{"formula": "Be2GeON2", "sg": "P21, No. 4", "xc": "r2SCAN meta-GGA", "cell volume per atom [A^3/atom]": 8.5}
{"formula": "Tm5ZrMnCo9Si2", "sg": "P63mc, No. 186", "xc": "r2SCAN meta-GGA", "cell volume per atom [A^3/atom]": 15.2}
{"formula": "Co4Ni2Cu11", "sg": "R-3m", "xc": "r2SCAN meta-GGA", "cell volume per atom [A^3/atom]": 11.2}
{"formula": "GdZrO4", "sg": "Pbam, No. 55", "xc": "r2SCAN meta-GGA", "cell volume per atom [A^3/atom]": 11.8}
{"formula": "Fe4Ni2Pt", "sg": "P4/mmm, No. 123", "xc": "r2SCAN meta-GGA", "cell volume per atom [A^3/atom]": 12.1}
{"formula": "CoWN2", "sg": "P63/mmc", "xc": "r2SCAN meta-GGA", "cell volume per atom [A^3/atom]": 9.7}
{"formula": "ScAgC", "sg": "P21/m, No. 11", "xc": "r2SCAN meta-GGA", "cell volume per atom [A^3/atom]": 14.6}
{"formula": "ZnTi2GeS6", "sg": "Pmn21, No. 31", "case": "ISPIN = 1", "xc": "r2SCAN+rVV10", "cell volume per atom [A^3/atom]": 20.8}